a-InGaZnO (In:Ga:Zn = 1:3:6), Ga atom (neighbours O at 1.85, 1.86, 1.87 and 1.91 Å; nearest metal Zn at 2.83 Å; 4.55 Å from the defect) at an O vacancy (charge +1; the missing O was bonded to 1 In, 1 Ga and 2 Zn; nearest metals Zn at 1.8 Å, Zn at 1.9 Å, Ga at 2.3 Å, In at 2.5 Å and Zn at 2.8 Å)
functional: LAK on r2SCAN geometries
remark: a learned potential made the glass; this form is never the stable one in HSE06
s-channel spin population in the atom's projector augmented-wave sphere: 0.002 electrons
spin-up minus spin-down p occupancy of the atom's PAW sphere: 0.002 electrons
spin-up minus spin-down d occupation in the atom's PAW sphere: 0.000 electrons

underdense amorphous InGaZnO<sub>4</sub> of density 5.24 g/cm³, In atom (neighbours O at 2.03, 2.09, 2.14, 2.19 and 2.34 Å; H at 2.29 Å; nearest metal Ga at 2.99 Å; 2.29 Å from the defect) at interstitial H (charge 0; as H on metal; nearest metals In at 2.3 Å, Ga at 3.1 Å, In at 3.1 Å, Zn at 3.2 Å and In at 3.2 Å)
functional: DFT-r2SCAN
remark: a learned potential made the glass; this form is never the stable one in HSE06
s-channel spin population in the atom's projector augmented-wave sphere: -0.009 electrons
spin-up minus spin-down p occupancy of the atom's PAW sphere: 0.000 electrons
spin-up minus spin-down d occupation in the atom's PAW sphere: 0.011 electrons

a-InGaO (In:Ga = 1:5), In atom (neighbours O at 2.04, 2.05, 2.23, 2.28, 2.40 and 2.48 Å; nearest metal Ga at 3.27 Å; 5.2 Å from the defect) at an O vacancy (charge +1; the missing O was bonded to 1 In and 2 Ga; nearest metals In at 2.0 Å, Ga at 2.0 Å, Ga at 3.1 Å, Ga at 3.1 Å and Ga at 3.5 Å)
functional: HSE06 on r2SCAN geometries
remark: a learned potential made the glass; this form is never the stable one in HSE06
s-channel spin population in the atom's projector augmented-wave sphere: 0.003 electrons
spin-up minus spin-down p occupancy of the atom's PAW sphere: 0.001 electrons
spin-up minus spin-down d occupation in the atom's PAW sphere: 0.001 electrons

a-InGaZnO (In:Ga:Zn = 1:3:2), Ga atom (neighbours O at 1.85, 1.86 and 1.87 Å; nearest metal Zn at 2.74 Å; 2.48 Å from the defect) with the most spin in its sphere at an O vacancy holding one H (charge 0; as H on metal; the missing O was bonded to 3 Ga; nearest metals Ga at 1.9 Å, Ga at 1.9 Å, Ga at 2.5 Å, Ga at 3.3 Å and Ga at 3.3 Å)
functional: LAK on r2SCAN geometries
remark: a learned potential made the glass; this form is never the stable one in HSE06
s-channel spin population in the atom's projector augmented-wave sphere: 0.091 electrons
spin-up minus spin-down p occupancy of the atom's PAW sphere: 0.097 electrons
spin-up minus spin-down d occupation in the atom's PAW sphere: 0.010 electrons

a-InGaZnO (In:Ga:Zn = 1:2:1), Ga atom (neighbours O at 1.82, 1.87, 1.90 and 1.93 Å; nearest metal Zn at 3.20 Å; 2.46 Å from the defect) at interstitial H (charge 0; as H on metal; nearest metals Zn at 1.8 Å, Ga at 2.5 Å, Ga at 2.9 Å, Ga at 3.0 Å and Ga at 3.1 Å)
functional: DFT-r2SCAN
remark: a learned potential made the glass; this form is never the stable one in HSE06
s-channel spin population in the atom's projector augmented-wave sphere: -0.003 electrons
spin-up minus spin-down p occupancy of the atom's PAW sphere: -0.004 electrons
spin-up minus spin-down d occupation in the atom's PAW sphere: 0.000 electrons

amorphous In-Ga oxide (In:Ga = 3:1), In atom (neighbours O at 2.03, 2.09, 2.10, 2.15 and 2.24 Å; nearest metal In at 3.21 Å; 5.12 Å from the defect) at an O vacancy (charge +1; the missing O was bonded to 4 In; nearest metals In at 2.0 Å, In at 2.3 Å, In at 2.6 Å, In at 3.4 Å and In at 3.9 Å)
functional: DFT-r2SCAN
remark: a learned potential made the glass; it may ionize in a larger cell; this form is never the stable one in HSE06
s-channel spin population in the atom's projector augmented-wave sphere: 0.004 electrons
spin-up minus spin-down p occupancy of the atom's PAW sphere: 0.002 electrons
spin-up minus spin-down d occupation in the atom's PAW sphere: 0.001 electrons

a-InGaZnO (In:Ga:Zn = 3:2:1), Ga atom (neighbours O at 1.84, 1.86, 1.88 and 1.91 Å; H at 1.91 Å; nearest metal Zn at 2.87 Å; 1.91 Å from the defect) at interstitial H (charge 0; as H on metal; nearest metals Ga at 1.9 Å, In at 2.4 Å, In at 2.5 Å, In at 2.6 Å and Ga at 2.9 Å)
functional: LAK on r2SCAN geometries
remark: a learned potential made the glass; this form is never the stable one in HSE06
s-channel spin population in the atom's projector augmented-wave sphere: -0.011 electrons
spin-up minus spin-down p occupancy of the atom's PAW sphere: -0.010 electrons
spin-up minus spin-down d occupation in the atom's PAW sphere: 0.020 electrons

a-GaZnO (Ga:Zn = 1:1), Ga atom (neighbours O at 1.83, 1.91 and 2.01 Å; nearest metal Ga at 2.72 Å; 1.63 Å from the defect) with the most spin in its sphere at an O vacancy (charge +1; the missing O was bonded to 2 Ga and 1 Zn; nearest metals Ga at 1.6 Å, Ga at 1.8 Å, Zn at 2.5 Å, Ga at 3.0 Å and Zn at 3.3 Å)
functional: LAK on r2SCAN geometries
remark: a learned potential made the glass; this form is never the stable one in HSE06
s-channel spin population in the atom's projector augmented-wave sphere: 0.111 electrons
spin-up minus spin-down p occupancy of the atom's PAW sphere: 0.093 electrons
spin-up minus spin-down d occupation in the atom's PAW sphere: 0.007 electrons

a-InZnO (In:Zn = 1:5), H atom (neighbours Zn at 1.67 Å (which has 3 O), Zn at 1.68 Å (3 O); nearest O at 2.27 and 2.49 Å) at interstitial H (charge 0; as H on metal; nearest metals Zn at 1.7 Å, Zn at 1.7 Å, In at 2.8 Å, Zn at 3.0 Å and In at 3.0 Å)
functional: HSE06 on r2SCAN geometries
remark: a learned potential made the glass; the structure isn't a minimum in HSE06; this form is never the stable one in HSE06
s-channel spin population in the atom's projector augmented-wave sphere: 0.108 electrons

amorphous Ga-Zn oxide (Ga:Zn = 5:1), Ga atom (neighbours O at 1.81, 1.84, 1.85 and 1.86 Å; nearest metal Ga at 2.82 Å; 2.36 Å from the defect) at an O vacancy holding two H (charge +1; as two H on metals; the missing O was bonded to 2 Ga and 2 Zn; nearest metals Ga at 2.0 Å, Zn at 2.0 Å, Zn at 2.3 Å, Ga at 2.4 Å and Ga at 3.3 Å)
functional: LAK on r2SCAN geometries
remark: a learned potential made the glass; this form is never the stable one in HSE06
s-channel spin population in the atom's projector augmented-wave sphere: -0.001 electrons
spin-up minus spin-down p occupancy of the atom's PAW sphere: -0.002 electrons
spin-up minus spin-down d occupation in the atom's PAW sphere: 0.002 electrons

amorphous In-Ga-Zn oxide (In:Ga:Zn = 1:1:2), In atom (neighbours O at 2.05, 2.13, 2.13, 2.14 and 2.21 Å; nearest metal In at 3.04 Å; 5.75 Å from the defect) at an O vacancy holding two H (charge +1; as H2; the missing O was bonded to 2 In and 2 Zn; nearest metals In at 2.1 Å, Zn at 2.3 Å, In at 2.6 Å, Zn at 3.0 Å and Ga at 3.4 Å)
functional: HSE06 on r2SCAN geometries
remark: a learned potential made the glass; it may ionize in a larger cell; this form is never the stable one in HSE06
s-channel spin population in the atom's projector augmented-wave sphere: 0.004 electrons
spin-up minus spin-down p occupancy of the atom's PAW sphere: 0.001 electrons
spin-up minus spin-down d occupation in the atom's PAW sphere: 0.001 electrons

a-Ga<sub>2</sub>O<sub>3</sub>, H atom (nearest O at 0.991 and 1.82 Å; its O has Ga at 1.87 Å (which has 4 O), Ga at 1.96 Å (5 O)) at an O vacancy holding two H (charge +1; as one H on metal and a hydroxyl; the missing O was bonded to 3 Ga; nearest metals Ga at 2.0 Å, Ga at 2.2 Å, Ga at 2.6 Å, Ga at 2.7 Å and Ga at 2.9 Å)
functional: HSE06 on r2SCAN geometries
remark: a learned potential made the glass; this form is never the stable one in HSE06
s-channel spin population in the atom's projector augmented-wave sphere: 0.005 electrons

amorphous In-Ga-Zn oxide (In:Ga:Zn = 2:1:1), In atom (neighbours O at 2.13, 2.13, 2.17, 2.17 and 2.21 Å; nearest metal Ga at 3.00 Å; 2.38 Å from the defect) at an O vacancy (charge +1; the missing O was bonded to 2 In and 2 Zn; nearest metals Zn at 1.9 Å, Zn at 2.0 Å, In at 2.4 Å, In at 2.5 Å and Ga at 3.3 Å)
functional: HSE06 on r2SCAN geometries
remark: a learned potential made the glass; it may ionize in a larger cell; this form is never the stable one in HSE06
s-channel spin population in the atom's projector augmented-wave sphere: 0.019 electrons
spin-up minus spin-down p occupancy of the atom's PAW sphere: 0.012 electrons
spin-up minus spin-down d occupation in the atom's PAW sphere: 0.004 electrons

a-InZnO (In:Zn = 2:1), Zn atom (neighbours O at 1.93, 2.01, 2.03, 2.11 and 2.38 Å; H at 1.89 Å; nearest metal Zn at 2.76 Å; 1.89 Å from the defect) at interstitial H (charge 0; as H on metal; nearest metals Zn at 1.8 Å, Zn at 1.9 Å, Zn at 2.4 Å, In at 2.6 Å and In at 2.9 Å)
functional: LAK on r2SCAN geometries
remark: a learned potential made the glass; the structure isn't a minimum in HSE06; this form is never the stable one in HSE06
s-channel spin population in the atom's projector augmented-wave sphere: -0.007 electrons
spin-up minus spin-down p occupancy of the atom's PAW sphere: -0.002 electrons
spin-up minus spin-down d occupation in the atom's PAW sphere: 0.056 electrons

a-InGaZnO (In:Ga:Zn = 1:4:1), O atom (neighbours Zn at 1.98 Å (which has 4 O), In at 2.08 Å (5 O), In at 2.14 Å (6 O); 3.71 Å from the defect) at an O vacancy holding one H (charge 0; as H on metal; the missing O was bonded to 3 Ga; nearest metals Ga at 1.8 Å, Ga at 2.0 Å, Ga at 2.3 Å, In at 2.9 Å and Zn at 3.1 Å)
functional: LAK on r2SCAN geometries
remark: a learned potential made the glass; the structure isn't a minimum in HSE06; this form is never the stable one in HSE06
s-channel spin population in the atom's projector augmented-wave sphere: 0.007 electrons
spin-up minus spin-down p occupancy of the atom's PAW sphere: 0.078 electrons

a-GaZnO (Ga:Zn = 2:1), Zn atom (neighbours O at 1.93, 1.96, 1.96 and 2.00 Å; H at 1.71 Å; nearest metal Ga at 2.88 Å; 1.71 Å from the defect) at interstitial H (charge 0; as H on metal; nearest metals Zn at 1.7 Å, Ga at 1.9 Å, Ga at 2.6 Å, Zn at 2.8 Å and Ga at 3.4 Å)
functional: HSE06 on r2SCAN geometries
remark: a learned potential made the glass; the structure isn't a minimum in HSE06; this form is never the stable one in HSE06
s-channel spin population in the atom's projector augmented-wave sphere: -0.009 electrons
spin-up minus spin-down p occupancy of the atom's PAW sphere: 0.003 electrons
spin-up minus spin-down d occupation in the atom's PAW sphere: 0.079 electrons

amorphous Ga-Zn oxide (Ga:Zn = 1:2), O atom (neighbours Ga at 1.84 Å (which has 3 O), Zn at 1.92 Å (4 O), Zn at 2.16 Å (4 O); 3.21 Å from the defect) at an O vacancy (charge +1; the missing O was bonded to 1 Ga and 3 Zn; nearest metals Ga at 1.6 Å, Zn at 2.3 Å, Zn at 2.4 Å, Zn at 2.5 Å and Ga at 3.5 Å)
functional: DFT-r2SCAN
remark: a learned potential made the glass; this form is never the stable one in HSE06
s-channel spin population in the atom's projector augmented-wave sphere: 0.004 electrons
spin-up minus spin-down p occupancy of the atom's PAW sphere: 0.062 electrons

a-GaZnO (Ga:Zn = 1:5), Zn atom (neighbours O at 1.98, 2.00, 2.01 and 2.18 Å; nearest metal Zn at 2.71 Å; 3.96 Å from the defect) at interstitial H (charge 0; as H on metal; nearest metals Zn at 1.7 Å, Zn at 1.7 Å, Ga at 2.9 Å, Zn at 3.0 Å and Zn at 3.1 Å)
functional: HSE06 on r2SCAN geometries
remark: a learned potential made the glass; the structure isn't a minimum in HSE06; this form is never the stable one in HSE06
s-channel spin population in the atom's projector augmented-wave sphere: -0.002 electrons
spin-up minus spin-down p occupancy of the atom's PAW sphere: 0.000 electrons
spin-up minus spin-down d occupation in the atom's PAW sphere: 0.003 electrons

a-InGaZnO (In:Ga:Zn = 5:1:3), Ga atom (neighbours O at 1.79, 1.84 and 1.84 Å; nearest metal In at 3.01 Å; 2.13 Å from the defect) with the most spin in its sphere at an O vacancy (charge +1; the missing O was bonded to 2 In, 1 Ga and 1 Zn; nearest metals Ga at 2.1 Å, In at 2.2 Å, In at 2.5 Å, Zn at 2.5 Å and In at 3.5 Å)
functional: DFT-r2SCAN
remark: a learned potential made the glass; the structure isn't a minimum in HSE06; it may ionize in a larger cell; this form is never the stable one in HSE06
s-channel spin population in the atom's projector augmented-wave sphere: 0.030 electrons
spin-up minus spin-down p occupancy of the atom's PAW sphere: 0.041 electrons
spin-up minus spin-down d occupation in the atom's PAW sphere: 0.012 electrons

a-InGaZnO (In:Ga:Zn = 5:1:6), Zn atom (neighbours O at 1.99, 1.99, 2.00 and 2.05 Å; H at 1.96 Å; nearest metal Ga at 2.77 Å; 1.96 Å from the defect) at an O vacancy holding two H (charge +1; as two H on metals; the missing O was bonded to 4 Zn; nearest metals Zn at 1.8 Å, Zn at 1.9 Å, Zn at 1.9 Å, Zn at 2.1 Å and Ga at 3.5 Å)
functional: DFT-r2SCAN
remark: a learned potential made the glass; the structure isn't a minimum in HSE06; this form is never the stable one in HSE06
s-channel spin population in the atom's projector augmented-wave sphere: -0.002 electrons
spin-up minus spin-down p occupancy of the atom's PAW sphere: 0.002 electrons
spin-up minus spin-down d occupation in the atom's PAW sphere: 0.023 electrons

a-InGaO (In:Ga = 2:1), O atom (neighbours In at 2.14 Å (which has 3 O), In at 2.17 Å (6 O), In at 2.18 Å (5 O), In at 2.41 Å (6 O); 2.83 Å from the defect) at an O vacancy holding one H (charge 0; as H on metal; the missing O was bonded to 2 In and 2 Ga; nearest metals Ga at 1.9 Å, Ga at 2.1 Å, In at 2.2 Å, In at 2.6 Å and Ga at 3.4 Å)
functional: LAK on r2SCAN geometries
remark: a learned potential made the glass; it may ionize in a larger cell; this form is never the stable one in HSE06
s-channel spin population in the atom's projector augmented-wave sphere: 0.009 electrons
spin-up minus spin-down p occupancy of the atom's PAW sphere: 0.077 electrons

amorphous In-Ga-Zn oxide (In:Ga:Zn = 3:1:1), O atom (neighbours Ga at 1.85 Å (which has 3 O), Ga at 1.89 Å (4 O), In at 2.24 Å (4 O); 2.6 Å from the defect) at an O vacancy holding one H (charge 0; as H on metal; the missing O was bonded to 2 In, 1 Ga and 1 Zn; nearest metals In at 2.0 Å, In at 2.1 Å, In at 2.5 Å, Zn at 2.6 Å and Ga at 3.2 Å)
functional: LAK on r2SCAN geometries
remark: a learned potential made the glass; this form is never the stable one in HSE06
s-channel spin population in the atom's projector augmented-wave sphere: 0.006 electrons
spin-up minus spin-down p occupancy of the atom's PAW sphere: 0.047 electrons

a-InZnO (In:Zn = 1:3), Zn atom (neighbours O at 1.93, 1.94, 2.00 and 2.04 Å; nearest metal Zn at 2.99 Å; 4.14 Å from the defect) at an O vacancy holding two H (charge +1; as two H on metals; the missing O was bonded to 4 Zn; nearest metals Zn at 1.7 Å, Zn at 2.0 Å, Zn at 2.5 Å, Zn at 3.2 Å and Zn at 3.5 Å)
functional: DFT-r2SCAN
remark: a learned potential made the glass; the structure isn't a minimum in HSE06; this form is never the stable one in HSE06
s-channel spin population in the atom's projector augmented-wave sphere: -0.003 electrons
spin-up minus spin-down p occupancy of the atom's PAW sphere: 0.001 electrons
spin-up minus spin-down d occupation in the atom's PAW sphere: 0.016 electrons

amorphous In-Ga-Zn oxide (In:Ga:Zn = 3:1:2), In atom (neighbours O at 2.13, 2.13, 2.20 and 2.33 Å; nearest metal Zn at 3.07 Å; 2.05 Å from the defect) with the most spin in its sphere at an O vacancy (charge +1; the missing O was bonded to 3 In; nearest metals In at 2.1 Å, In at 2.3 Å, In at 3.0 Å, Zn at 3.4 Å and Zn at 3.4 Å)
functional: LAK on r2SCAN geometries
remark: a learned potential made the glass; it may ionize in a larger cell; this form is never the stable one in HSE06
s-channel spin population in the atom's projector augmented-wave sphere: 0.148 electrons
spin-up minus spin-down p occupancy of the atom's PAW sphere: 0.085 electrons
spin-up minus spin-down d occupation in the atom's PAW sphere: -0.004 electrons